{"compound": "the reaction Co(PF2)(PF3)* → Co(PF2)* + PF3* on Al/Co-terminated CoAl(110)", "method": "harmonic transition-state theory on r²SCAN+rVV10//rev-vdW-DF2", "remark": "the same calculation in rev-vdW-DF2 missed its lab check on barriers; the energy of spin polarization is rev-vdW-DF2's; the saddle has no imaginary mode on a rigid slab; may be too high, as its change with spin is borrowed; an earlier saddle may be higher; the slab's lower magnetic state isn't used", "log10 of the backward rate constant in s⁻¹ (300 °C, per site at unit coverages)": 10.4}
{"compound": "Eu-doped tetragonal (P42/nmc) HfO₂ with Eu on 6.25% of cation sites and compensating vacancies on 1.56% of O sites", "system": "zero stress, one Hf₃₀Eu₂O₆₃ special quasirandom structure (SQS)", "method": "r2SCAN meta-GGA", "remark": "not checked against measurements; the tetragonal cell is distorted, and is tetragonal only on average; the cell is held, and may deform if free", "mean optical permittivity": 4.67}